DFT results

PBEsol predicts that rock-salt TiN (space group Fm-3m) (at 5 GPa) (remark: without LO-TO splitting) has a highest zone-center phonon frequency of 554 cm-1.

r²SCAN predicts that HfTaC2 (space group P4/mmm) (remark: without LO-TO splitting) has a highest zone-center phonon frequency of 637 cm-1.

PBEsol predicts that Zn2SSe (space group #156) (remark: without LO-TO splitting) has a highest zone-center phonon frequency of 304 cm-1.

PET-OMat-S (machine-learned potential) predicts that TiNbCN (space group #156) (remark: without LO-TO splitting) has a highest zone-center phonon frequency of 660 cm-1.

PBEsol predicts that beta-quartz beryllium fluoride (remark: without LO-TO splitting) has a highest zone-center phonon frequency of 875 cm-1.

PET-OMAD-S+D3(BJ) (machine-learned potential) gives ScAl2GaN4 (space group #166) (remark: without LO-TO splitting) a highest zone-center phonon frequency of 762 cm-1.

PET-OMAD-S (machine-learned potential) gives chalcopyrite silver aluminum sulfide (space group #122) (remark: without LO-TO splitting) a highest zone-center phonon frequency of 432 cm-1.

PET-OMat-S (machine-learned potential) predicts that AgCuAl (space group #156) (remark: without LO-TO splitting) has a highest zone-center phonon frequency of 309 cm-1.